Calculated properties

gas-phase reaction WCl(NH2)5 → W(NH2)5 + Cl by PBE0-D3(BJ) => reactant W-Cl distance to the leaving group 2.412 Å, cumulative Wiberg-Mayer bond order of the leaving ligand to the remaining fragment 0.63, relaxed force constant of the breaking bond 133 N/m, Bader fragment charge of the leaving ligand before dissociation -0.64 e, D_e to unrelaxed fragments 430 kJ mol⁻¹
the gas-phase reaction WCl3 → WCl2 + Cl by PBE0-D3(BJ) => reactant W-Cl distance to the leaving group 2.238 Å, cumulative Wiberg-Mayer bond order of the leaving ligand to the remaining fragment 1.00, relaxed force constant of the breaking bond 288 N/m, Bader fragment charge of the leaving ligand before dissociation -0.54 e, D_e to unrelaxed fragments 444 kJ mol⁻¹